Calculated properties

Compound	Symmetry	Case	Functional	Remark	Substitution energy [eV]
trigonal Ba3 Nb2 O9 Sr1	P-3m1	cesium atom occupying a barium lattice site (Cs_Ba) (12-fold site), 1 in 9	r2SCAN	-	5.12
CsCl-type LiPb	-	silver atom occupying a lead lattice site (Ag_Pb), 1 in 16	PET-OMAD-S (machine-learned potential)	-	0.27
rhombohedral N2 Sc2 Zr1	R-3m	hafnium atom occupying a scandium lattice site (Hf_Sc), 1 in 14	r²SCAN+SOC	-	0.41
rhombohedral F6 Ge1 Hg1	R-3	indium atom occupying a mercury lattice site (In_Hg), 1 in 4	r²SCAN+D3(BJ)-ATM	-	-2.42
triclinic As1 Fe1 O4	P-1	manganese atom occupying an iron lattice site (Mn_Fe), 1 in 10	PBEsol	-	-0.88
trigonal Se6 Sn1 Ta1 Ti1	P3m1	indium atom occupying a tin lattice site (In_Sn), 1 in 4	PET-OMat-S (machine-learned potential)	doubtful: it includes the strain energy of another functional's geometry	0.13
stannite-type Cu2HgSnSe4	-	chromium atom occupying a copper lattice site (Cr_Cu), 1 in 8	HSE06	doubtful: it includes the strain energy of another functional's geometry	0.22
IrAs3	Im-3	Pd substituting for Ir, 1 in 8	HSE06	doubtful: it includes the strain energy of another functional's geometry	1.92
orthorhombic Cd1 Cl3 K1	Imma	sulfur atom occupying a chlorine lattice site (S_Cl) (4-fold site), 1 in 18	PBEsol	-	2.77
Rh2Ga2Ge	P-3m1	Al substituting for Ga, 1 in 12	r2SCAN	-	-0.58
monoclinic Al5 W1	C2/c	hafnium atom occupying a tungsten lattice site (Hf_W), 1 in 6	PBEsol	-	-0.38
HfZrS3Te	P2/m	Sb substituting for Hf (4-fold site), 1 in 4	r²SCAN+D3(BJ)-ATM	-	4.33
Mg2TiRh4In	P4/mmm	Sn substituting for In, 1 in 4	PBEsol	-	-0.57
triclinic Mo3 Se3 Te5 W1	P1	antimony atom occupying a tellurium lattice site (Sb_Te) (site 2 of 5), 1 in 10	r²SCAN+rVV10	-	1.15
triclinic Cl2 Cu1 Ga1 I2	P1	bromine atom occupying a chlorine lattice site (Br_Cl) (site 1 of 2), 1 in 12	r2SCAN	-	0.29
rhombohedral In2 P2 Sr1	R-3m	arsenic atom occupying a phosphorus lattice site (As_P), 1 in 14	PBEsol	-	0.05
tetragonal Se1 Te1 Zn2	P-4m2	antimony atom occupying a selenium lattice site (Sb_Se), 1 in 8	PBEsol	-	1.99
orthorhombic Hf1 Pt1 Si1	Pnma	manganese atom occupying a silicon lattice site (Mn_Si), 1 in 8	PBEsol	-	2.65
stannite Ag2CdSnSe4	-	tellurium atom occupying a selenium lattice site (Te_Se), 1 in 20	r²SCAN+D3(BJ)-ATM	doubtful: it includes the strain energy of another functional's geometry	0.38
trigonal Al2 C3 Hf8 N3	P-3m1	oxygen atom occupying a nitrogen lattice site (O_N) (site 2 of 2), 1 in 9	TM	doubtful: it includes the strain energy of another functional's geometry	-0.79
orthorhombic Pd4 Sr2 Zn5	Fmmm	magnesium atom occupying a zinc lattice site (Mg_Zn) (site 3 of 3), 1 in 15	PBEsol	-	0.27
WInO4	P21/c	S substituting for O (2-fold site), 1 in 16	SOGGA	doubtful: it includes the strain energy of another functional's geometry	3.59
monoclinic B1 In1 Ti2 Zr1	P2/m	niobium atom occupying a zirconium lattice site (Nb_Zr), 1 in 6	LDA	doubtful: it includes the strain energy of another functional's geometry	0.52
tetragonal Ni1 Ta1	P4/nmm	molybdenum atom occupying a tantalum lattice site (Mo_Ta), 1 in 16	MACE-MPA-0 (machine-learned potential)	-	0.64
monoclinic S2 Se2 Sn1 Zr1	C2/m	indium atom occupying a tin lattice site (In_Sn), 1 in 6	PET-OMAD-S+D3(BJ) (machine-learned potential)	-	0.34
Nb2GaC MAX phase	P63/mmc	lithium atom occupying a gallium lattice site (Li_Ga), 1 in 8	PBEsol	-	1.54
hexagonal Pd1 Pt1 Sn1	P-62m	zinc atom occupying a tin lattice site (Zn_Sn) (next to 6 Pd and 3 Pt), 1 in 9	r²SCAN+SOC	doubtful: it includes the strain energy of another functional's geometry	0.40
As2O3	C2	Pb substituting for As, 1 in 12	LDA	doubtful: it includes the strain energy of another functional's geometry	1.51
monoclinic Ca2 Li4 Mg1 N6 Si2	C2/m	indium atom occupying a silicon lattice site (In_Si), 1 in 4	SCAN	doubtful: it includes the strain energy of another functional's geometry	6.35
Sn3O4	P21/c	Ir substituting for Sn (6-fold site), 1 in 12	HSE06	doubtful: it includes the strain energy of another functional's geometry	3.25
Heusler LiNi2Ge	-	gold atom occupying a nickel lattice site (Au_Ni), 1 in 16	MACE-MPA-0 (machine-learned potential)	-	0.72
InAsS4	I-4	Zn substituting for In, 1 in 5	SevenNet-l3i5 (machine-learned potential)	-	0.60